Within r2SCAN+D4, YCuSeS (P21/c) is found to have an E_form of -1.54 eV per atom.
PaZrAs2 (#166) (no spin) was studied in r2SCAN meta-GGA, where its E_form equals -1.26 eV per atom.
Within DFT (PBE), Ta3RuB4 (#71) is found to have an E_form of -0.52 eV per atom.
Within r2SCAN+rVV10, MnNiAs (#62) is found to have an E_form of -0.41 eV per atom.
Within r2SCANh, Bi2CoFeO6 (#99) is found to have an E_form of -1.41 eV per atom.
Within HSEsol, MgTe2O5 (#133) is found to have an E_form of -1.54 eV per atom.
Within r2SCAN+D4, PCl5 (#194) is found to have an E_form of -0.77 eV per atom. Experiment gives PCl5 (P4/n) a formation enthalpy of -443.5 kJ/mol (298 K).
MnGeTe3 (P-31m) was studied in r2SCAN meta-GGA, where its E_form equals -0.27 eV per atom.
Lu2O3 (#167) was studied in HSE06 hybrid DFT, where its E_form equals -3.63 eV per atom. When Lu2O3 (Ia-3) is measured, the formation enthalpy is -1880 kJ/mol.
Within r2SCAN+U, TiBO3 (#15) is found to have an E_form of -2.96 eV per atom.
Within r2SCAN+rVV10, Ca2P2S6 (P21/c) is found to have an E_form of -1.26 eV per atom.
Within r2SCAN meta-GGA, CaCdUF8 (I-4m2) is found to have an E_form of -3.62 eV per atom.
Within r2SCAN+rVV10, Zn2Be4V3N9 (#1) is found to have an E_form of -0.94 eV per atom.
LiFe2AsO6 (#146) was studied in r2SCAN+U, where its E_form equals -1.71 eV per atom.
Within r2SCAN+rVV10, CsK2P (#186) is found to have an E_form of -0.34 eV per atom.
NaTlZn2F6 (#26) was studied in r2SCAN meta-GGA, where its E_form equals -2.53 eV per atom.
Ti2Cu4Zn (R-3m) was studied in r2SCAN meta-GGA, where its E_form equals -0.11 eV per atom.
Na2ReBr6 (#225) was studied in r2SCAN+rVV10, where its E_form equals -0.95 eV per atom.
Within DFT (PBE), TiPd2 (#181) is found to have an E_form of -0.60 eV per atom.
Y2W3Si4 (#14) was studied in DFT (PBE), where its E_form equals -0.54 eV per atom.
Sc3PtC (#123) was studied in r2SCAN meta-GGA, where its E_form equals -0.88 eV per atom.
Within r2SCAN meta-GGA, Sc4CoC2O (Pmma) is found to have an E_form of -1.20 eV per atom.
Bi4O5S (#31) was studied in r2SCAN+rVV10, where its E_form equals -1.17 eV per atom.
CsAlTe2 (C2/c) was studied in r2SCAN+rVV10, where its E_form equals -1.00 eV per atom.
LiMn5Ge2 (#122) was studied in r2SCAN meta-GGA, where its E_form equals -0.16 eV per atom.
Within DFT (PBE), Rb4SnO4 (#114) is found to have an E_form of -1.42 eV per atom.
Ba2Be2SnO6 (#166) was studied in HSE06 hybrid DFT, where its E_form equals -2.53 eV per atom.
GeN2H2 (#43) was studied in r2SCAN meta-GGA, where its E_form equals -0.25 eV per atom.
Within DFT (PBE), CoCrF6 (#148) is found to have an E_form of -2.24 eV per atom.
Within r2SCAN meta-GGA, ZrFe3Co2 (Imm2) is found to have an E_form of -0.15 eV per atom.
Within HSEsol, BiOBr (Pnma) is found to have an E_form of -1.07 eV per atom. Measurements on BiOBr (P4/nmm) find a formation enthalpy of -297 kJ/mol.
Within HSE06 hybrid DFT, Rb2Pt3O4 (#69) is found to have an E_form of -0.75 eV per atom.